Calculated properties

formula & space group & case & theory & result \\
\hline
Ac$_3$CuSiSe$_7$ & P6$_3$, no. 173 & - & r2SCAN+rVV10, without spin-orbit coupling, at 300 K & electron effective mass for density of states calculations 1.15 mₑ; density of states effective mass of holes m$_{dh}$ 3.13 mₑ \\
Ba$_{23}$HgSb$_8$(BO$_3$)$_8$ & P3m1, no. 156 & - & HSEsol & calculated energy gap 1.29 eV \\
CsIr6Zn4As2 & P4/mmm & - & r²SCAN & G 47 GPa; Young's modulus 119 GPa \\
Ru$_8$Al$_3$Ge$_4$Si$_3$ & P4mm, no. 99 & - & r²SCAN & V/N 13.8 A^3/atom \\
Cu$_7$V$_{12}$O$_{33}$ & P$\bar{1}$, no. 2 & - & r2SCAN+U & density ρ 4.42 g/cm^3; energy relative to competing phases 26 meV atom⁻¹ \\
(101) Nb$_2$O$_5$ surface & C2/c, no. 15 & - & the study of adsorption in HSE06+D4 (starting from r2SCAN's structures) & E$_{ads}$ of H$_2$O (HSE06+D4) -0.98 eV; E$_{ads}$ of NH$_3$ (HSE06+D4) -1.36 eV; E$_{ads}$(H$_2$O) − E$_{ads}$(NH$_3$) (HSE06+D4) 0.38 eV \\
ordered LiSrGa$_{0.5}$Al$_{0.5}$N$_2$ & P$\bar{1}$, no. 2 & - & r²SCAN & V/N 12.9 A^3/atom \\
NaTa$_6$Nb$_2$Ge$_8$Sb$_8$ & P4/nmm, no. 129 & - & r2SCAN+rVV10 & formation energy -0.27 eV/atom \\
TaNi$_4$PtTe$_2$ & I4/mmm, no. 139 & - & r²SCAN & density ρ 10.11 g/cm^3; crystal binding energy relative to isolated atoms 4.96 eV/atom; N(E$_F$) 0.442 per eV per atom \\
SrSO4 & Cmcm & (010) surface & r²SCAN & surface energy per unit area 0.44 J/m² \\
WTeSe & P6$_3$mc, no. 186 & - & r²SCAN & formation energy -0.32 eV/atom \\
Sc15VRu8OsPt7 & Cm & - & r²SCAN & bulk modulus 162 GPa \\
PbTe$_2$O$_7$ & P2$_1$2$_1$2$_1$, no. 19 & - & r2SCAN+U & bulk modulus 68 GPa \\
NaLi$_2$Al$_3$Sb$_2$Te$_2$Br$_2$ & Pmc2$_1$, no. 26 & - & DD-RSH-CAM with spin-orbit coupling & calculated energy gap 2.35 eV \\
ordered Cs$_{0.5}$Na$_{0.5}$Ca$_3$GeAs & P2/m, no. 10 & - & r²SCAN & formation energy -0.85 eV/atom \\
Li$_2$PbGeTe$_4$ & I$\bar{4}$2m, no. 121 & - & r2SCAN+rVV10 & formation energy -0.55 eV/atom \\